rhombohedral ordered Al$_{0.5}$In$_{1.5}$O$_{3}$ (space group R32, rhombohedral), 38% unlike-species pairs, R3 ordering by r2SCAN meta-GGA => density 6.667 g/cm³, mean distance to the nearest neighbour 2.011 Å, lattice constant a 5.334 Å, lattice constant c 28.35 Å
orthorhombic NiIrSi$_{2}$ (space group Pmn2$_{1}$, orthorhombic) by r2SCAN meta-GGA => density 9.602 g/cm³, mean distance to the nearest neighbour 2.351 Å, lattice constant a 3.449 Å, lattice constant b 5.230 Å, lattice constant c 5.889 Å, mean distance from the Ir site to its 10 nearest neighbours 2.568 Å
trigonal Cd$_{2}$SrCO (space group P3m1, trigonal) by GGA-PBEsol => density 6.511 g/cm³, mean distance to the nearest neighbour 2.388 Å, lattice constant a 3.848 Å, lattice constant c 6.769 Å, mean distance from the Cd site to its first shell of neighbours 2.267 Å
trigonal ReWS$_{2}$Se$_{2}$ (space group P3m1, trigonal) by PBE+D3(BJ) => density 9.033 g/cm³, mean distance to the nearest neighbour 2.456 Å, lattice constant a 3.170 Å, lattice constant c 25.01 Å, mean distance from the W site to its 6 nearest neighbours 2.439 Å